We ran r2SCAN+rVV10 on initially bare bixbyite In2O3(111), after adsorbing 6.8 HCl per nm² (1.78 nm² cell) (remark: a rebuilt layer, which a real surface needn't reach; from a provisional projection) and found that its average Cl–In ICOHP of added Cl bonded to 1 In is -5.43 eV and its average covalent bond order ICOBI between Cl and In for newly added Cl bonded to 1 In is 0.78. When Cl/InP(110) with 5.4 Cl atoms nm⁻² adsorbed on the originally clean surface (1.47 nm² supercell) is calculated with r2SCAN+rVV10 (remark: a rebuilt layer, which a real surface needn't reach; from a provisional projection), the average Cl–In ICOHP of added Cl bonded to 2 In is -3.55 eV and the average covalent bond order ICOBI between Cl and In for newly added Cl bonded to 2 In is 0.52.